Simulation summary

* monoclinic La2YLuO6 [P21/c], neutral Lu-on-Y antisite defect, 40 atoms per supercell: DD-RSH-CAM calculated widest gap near the Fermi level 7.699 eV, calculated gap between filled and empty levels 7.699 eV
* Ge5S2Se2Te [R3m], neutral Se-on-S antisite (site 1 of 2), 40-atom cell: AK13 calculated widest gap near the Fermi level 0.708 eV, calculated gap between filled and empty levels 0.708 eV
* AlPS2Se2 [P222], neutral S-on-Se antisite, 24-atom cell: r2SCAN+D3(BJ) calculated widest gap near the Fermi level 1.940 eV, calculated gap between filled and empty levels 1.940 eV
* thortveitite-type scandium digermanate [C2/m], P-for-O substitution (site 2 of 3), 1-in-21 replacement: r2SCANh calculated widest gap near the Fermi level 2.018 eV, calculated gap between filled and empty levels 2.018 eV, net spin moment of the cell 1 μB, largest spin moment on one atom 0.397 μB